According to r2SCAN, FeSi in Pm-3m has a density of states within about 0.4 eV of the Fermi energy of 0.479 states/eV per atom. At the r2SCAN level, a neutral missing Nb atom (v_Nb) in Zr3Nb2Ge3 in P63/mcm (supercell of 32 atoms) shows a density of states within about 0.4 eV of the Fermi energy of 0.516 states/eV per atom. According to HISS, AlNi6Cu in P4/mmm has a density of states within about 0.4 eV of the Fermi energy of 0.210 states/eV per atom, a spin polarisation near the Fermi level of -14.49 % and a largest local magnetic moment (spin contribution) of 0.853 μB. According to HSE06, Sr3Bi2O in Cmcm has a density of states within about 0.4 eV of the Fermi energy of 0.145 states/eV per atom. At the WC level, a Cu atom occupying a Mo lattice site (Cu_Mo) in alpha-MoB2 in P6/mmm (25% Cu doping) shows a density of states within about 0.4 eV of the Fermi energy of 0.435 states/eV per atom. At the PBEsol level, a Mo atom occupying a Nb lattice site (Mo_Nb) in NbGe2 in P3212 (1 out of 9) shows a density of states within about 0.4 eV of the Fermi energy of 0.360 states/eV per atom. At the r2SCAN level, Cr substituting for Co in CoPt3 in Pm-3m (1 in 8) shows a density of states within about 0.4 eV of the Fermi energy of 0.807 states/eV per atom, a spin polarisation near the Fermi level of -8.95 % and a largest local magnetic moment (spin contribution) of 3.083 μB. According to r2SCAN, a Cr atom occupying a vanadium lattice site (Cr_V) (9-fold site) in V3Al in P4/mmm (1 out of 24) has a density of states within about 0.4 eV of the Fermi energy of 0.826 states/eV per atom. According to HLE17, a neutral Ti-on-Ni antisite defect (Ti_Ni) in TiNiC in P-62m (supercell of 27 atoms) (remark: doubtful: the average over energy may be far from the value at the Fermi level itself, and can even change the other way) has a density of states within about 0.4 eV of the Fermi energy of 0.521 states/eV per atom. At the r2SCAN+SOC level, Pb substituting for In (4-fold site) in In2Ga2N3As in R3m (1 in 8) shows a density of states within about 0.4 eV of the Fermi energy of 0.115 states/eV per atom. According to PBEsol, neutral H at an interstitial site (H_i) in NbCuSe2 in P63mc (supercell of 32 atoms) has a density of states within about 0.4 eV of the Fermi energy of 0.244 states/eV per atom. At the r2SCAN-L level, Zr2TaC2 in C2/c shows a density of states within about 0.4 eV of the Fermi energy of 0.393 states/eV per atom.